Calculated properties

r²SCAN run on hexagonal GaN, Be–In complex (Be_i–In_Ga), charge +2, Cs symmetry, local vibrational mode: the highest of 5, mainly a stretch of N-Be finished: harmonic wavenumber = 900 cm-1, harmonic wavenumber (¹⁵N in place of ¹⁴N at an N 1.63 Å from the defect's Be) = 892 cm-1
HSE run on β-Ga2O3, S substituting for O (SO), charge +3, spin 1/2, on the O site with 3 Ga at a mean 1.91 Å, about C1 symmetry, nucleus: O with 1 S at 1.58 Å and 1 Ga at 2.02 Å, 1.58 Å from the atom with the most spin (remark: this charge is never the stable one) finished: net p spin on the atom (in its PAW sphere) = 0.146 electrons
harmonic transition-state theory on RPBE//rev-vdW-DF2 run on step in which adsorbed CHCHCHCHCHO and adsorbed O react to give adsorbed CHCHCHCHCO and adsorbed OH on Pt(111) finished: log10 of the forward rate constant in s⁻¹ (200 °C, per site at unit coverages) = 1.3, log10 of the forward rate constant in s⁻¹ (300 °C, per site at unit coverages) = 3.3, log10 of the forward rate constant in s⁻¹ (400 °C, per site at unit coverages) = 4.8, log10 of the backward rate constant in s⁻¹ (300 °C, per site at unit coverages) = -0.7
HSE run on diamond cubic Si (space group Fd-3m), Bi on Si's site next to interstitial F, in its lowest form at each charge (remark: the pair may not be bound; a charge isn't stable at this strain) finished: transition level above the valence band top at -2% biaxial strain in the (001) plane in the most favourable orientation (+2/0) = -0.003 eV
r2SCAN + Kubo-Greenwood on PBEsol geometries run on Ru2Al3 (space group I4/mmm), random distribution of Ru on the Al sublattice, Mott two-current model, 12.0 in every 100 lattice sites, equivalent to 20% of Al sites, spins initialized ferromagnetically, lattice vibrations neglected, direction-averaged (remark: spin mixing could raise it; some moments ended antiparallel, which may not be the lowest order; a cell changed shape, which a film might not allow; this functional tends to overestimate metals' moments) finished: residual resistivity = 282 μΩ cm, residual resistivity per defect concentration = 24 μΩ cm per % of sites
r2SCAN+rVV10 on rev-vdW-DF2 geometries run on adsorbate-free MgO(100), ordered monolayer of the phosphonic acid C6H7O3P (R-PO(OH)2 → RPO3H* + H*, R = phenyl, H* on a surface anion), 2-molecule cell, 3.25 molecules/nm² (remark: this kind of calculation missed its lab check; such changes were mostly too negative) finished: change in work function on coating (the step in the vacuum level, with no band bending) = 0.42 eV
ωB97X-D3(BJ) run on complex of Ru(C2H5)Cl3 with Zn(C2H5)Cl formed when RuCl4 and Zn(C2H5)2 exchange ligands in the gas phase, 2S+1 = 1 finished: Cl-Zn distance (longer additional bond between the two reactants) = 2.56 Å, Cl-Zn Mayer bond order (longer additional bond between the two reactants) = 0.25, total Hirshfeld charge on the first reactant's atoms = -0.35 e
PBEsol on HSE06 geometries run on wurtzite AlN (space group P63mc), vacancy–Ge complex (VAl–GeAl), charge -1, spin 1/2, about Cs symmetry, nucleus: Ge with 4 N at 1.79 to 1.91 Å, part of the defect, 4.9 Å from the atom with the most spin finished: quadrupole coupling eQVzz/h of ⁷³Ge = 37.3 MHz, net spin on the atom (in its Voronoi cell) = 0.000 electrons
LAK on r2SCAN geometries run on amorphous In-Ga-Zn oxide (In:Ga:Zn = 2:1:3), O atom (bonded to 1 In and 2 Zn; 3.14 Å from the defect) at an O vacancy (charge +2; the missing O was bonded to 1 Ga and 3 Zn; nearest metals Zn at 2.2 Å, Ga at 2.2 Å, Zn at 2.2 Å, Zn at 2.6 Å and Ga at 3.2 Å) (remark: such values missed their lab check; a learned potential made the glass; includes a lasting rearrangement of the glass) finished: quadrupole coupling C_Q of ¹⁷O = 4.09 MHz
r²SCAN run on Pd on Ti's site in amorphous Ti42C17N41, mean over sites (remark: not checked against measurements; a learned potential made the glass; some hops end in hardly any well; some hops differ from the host atom's; only 1 site gave a value; sites were chosen for an easy hop of the host's atom) finished: activation energy of the vacancy hop relative to Ti's own (barrier difference less binding) = -0.59 eV
r²SCAN run on amorphous In-Zn mixed oxide with a molar In-to-Zn ratio of 1:2, O atom (bonded to 1 In and 3 Zn; 3.09 Å from the defect) at an O vacancy (charge 0; the missing O was bonded to 2 In and 2 Zn; nearest metals Zn at 1.5 Å, Zn at 1.6 Å, In at 2.3 Å, In at 2.6 Å and Zn at 2.9 Å) (remark: such values missed their lab check; a learned potential made the glass) finished: quadrupole coupling C_Q of ¹⁷O = 1.68 MHz, field-gradient asymmetry η = 0.48
DD-PBE0 on HSE06 geometries run on 3C-SiC (space group F-43m), Zn on Si's site, 3C polytype, charge -1, spin 1/2, about C3v symmetry, nucleus: Si with 4 C at 1.88 to 1.89 Å, 3.43 Å from the atom with the most spin, mean of 3 alike (remark: the isotropic part lacks core polarization) finished: isotropic ²⁹Si hyperfine coupling a = 3.15 MHz, axial ²⁹Si hyperfine coupling b (A∥ = a + 2b) = -0.27 MHz
PBEsol on r2SCAN geometries run on Al3Sc (space group Pm-3m), Be in solid solution, Δμ_i ≤ 0 and vacancy E_f ≥ 0 as the only bounds on the rich limits, no limits from other compounds (remark: the same calculation in r2SCAN missed its lab check) finished: equilibrium activation energy of diffusion by Al vacancies, from its most stable site (Al-rich) = 2.68 eV, equilibrium activation energy of diffusion by Al vacancies, from its most stable site (Sc-rich) = 2.04 eV
binary-encounter-Bethe (BEB) theory on G0W0 levels//ωB97X-D3(BJ) run on gaseous GaH(NEtMe), name: (ethylmethylamido)hydridogallium (remark: not checked against measurements) finished: electron energy at the peak of the ionization cross section = 72 eV
rev-vdW-DF2 run on solid Ba(C11H21N2)2 (C11H21N2 has SMILES CC(=CC(C)=NC(C)C)[N-]C(C)C), molecular solid, C2/c, 2 f.u. per primitive cell, assumed isostructural with the strontium analogue (remark: this method missed its lab check on differences between like compounds; this functional's sublimation energies depend on the pseudopotentials) finished: sublimation enthalpy at 298 K = 148.4 kJ/mol
optB88-vdW//rev-vdW-DF2 run on the reaction Si2Cl6* → 2 SiCl3* on Si-terminated Mo3Si(110) precovered with 8.9 Si per nm², 1.35 nm² cell (remark: the same calculation in rev-vdW-DF2 missed its lab check on clean surfaces' barriers; the path may rise further; only an estimate, as no saddle converged) finished: activation barrier from the adsorbed reactant = 0.77 eV, energy of the transition state relative to the gas-phase reactant = -0.01 eV
LAK on r2SCAN geometries run on amorphous Ga-Zn mixed oxide with a molar Ga-to-Zn ratio of 1:5, O atom (bonded to 1 Ga and 3 Zn; 2.92 Å from the defect) at interstitial H (charge +1; as a hydroxyl; nearest metals Ga at 2.4 Å, Zn at 2.4 Å, Zn at 2.5 Å, Ga at 2.6 Å and Zn at 2.7 Å) (remark: such values missed their lab check; a learned potential made the glass) finished: quadrupole coupling C_Q of ¹⁷O = -2.07 MHz
r2SCAN ΔSCF on r2SCAN+rVV10 geometries run on amorphous InGaZnO4 with 6.9 OH per nm², N atom (in C2H7GaNO; bonded to 2 C and Ga, and to Ga of the surface) of the adsorbed product of the step O-Ga(NMe2)2* + H2O → O-Ga(NMe2)(OH)* + HNMe2 (earlier: Ga(NMe2)3 monomer binds at O-H and loses NMe2 as HNMe2), coverage 0.86 per nm² (remark: its lab check passed, but had no case like this; one small patch, and a learned potential made the glass; the surface is metastable, as it has a lower form; the product may have lower forms) finished: core-level N 1s binding energy (from the vacuum level of the adsorbate-free surface, calibrated to one measured line) = 404.02 eV
rev-vdW-DF2 run on α-cristobalite SiO2(101) with a single-silanol density of 4.9 nm⁻², band of the rock of CH3 bonded to N (mixed with the antisymmetric deformation of CH3 bonded to N; the 2nd highest in wavenumber of 4 such; one mode per cell) at the reacting site after the step O-SiMe3* + SiH(NMe2)3 → O-SiH(NMe2)2* + SiMe3(NMe2) (earlier: SiMe3(NMe2) binds at O-H and loses NMe2 as HNMe2), simulation cell of 1.6 nm² (remark: such values missed their lab check in r2SCAN+rVV10; the product may have lower forms) finished: harmonic wavenumber = 1244 cm-1
rev-vdW-DF2 run on decomposition of HCOOH* to COOH* + H* over Ir(211) in the presence of coadsorbed cyclopentadienyl (Cp) at 1.6 nm⁻², A = 1.82 nm² (remark: this method missed its lab check on clean surfaces' barriers) finished: activation barrier from the adsorbed reactant = 0.16 eV, reverse activation barrier from the separately adsorbed products = 1.27 eV
LC-ωPBE-D3(BJ)/SMD//B3LYP-D4 with no outer waters run on the aqueous conversion of [TeOF(OH)2]⁻ (seesaw, singlet) to [TeF(OH)4]⁻ (square pyramidal, singlet), balanced by liquid water (remark: not checked against measurements) finished: standard Gibbs energy change at 25 °C = 29.5 kJ/mol
r²SCAN run on IrO2 (space group P42/mnm), rutile-type structure, uniaxial tension along [001], other stresses relaxed (remark: run without spin, though a magnetic state lies lower at the highest stress; past the first instability in r2SCAN) finished: distance between the Ir-O neighbours that the load stretches most (at 15% tensile strain) = 2.143 Å, distance between the Ir-O neighbours that the load stretches most (at 17.5% tensile strain) = 2.177 Å, distance between the Ir-O neighbours that the load stretches most (at 20% tensile strain) = 2.212 Å
r2SCAN+rVV10 run on short-circuited Pt(001)/PbTiO3(001)/Pt(001) capacitor with a tetragonal P4mm film, PbO-terminated, 17 cation planes thick, fcc Pt electrodes lattice-matched to the film, sharp monodomain model, top interface's terminal cations fully replaced by Ba, P pointing up, toward the top interface (remark: not checked against measurements; carriers spilled into the film in r2SCAN+rVV10, so barriers and fields reflect a pinned band edge, not the interface) finished: out-of-plane polarization in the film's middle as a share of the bulk's = 78 %
LDA on r2SCAN+rVV10 geometries run on short-circuited TiN(111)/Pca2_1-Hf0.5Zr0.5O2(001)/TiN(111) heterostructure with each electrode terminated by its Ti plane, 8 cation planes thick, ordered alloy, rock-salt TiN strained to fit the film, abrupt single-domain model, polarization counted from cubic fluorite, with 1/6 O removed for each outermost cation at its top interface, at the top electrode (remark: the same calculation in r2SCAN+rVV10 missed its lab check; a band edge is near the Fermi level in r2SCAN+rVV10, so carriers may spill into the film; electrons in the film probably pin an interface's barrier; includes any change in the interface's bonding) finished: change in the electron barrier on polarization switching (pointing away from the electrode minus toward it) = 0.44 eV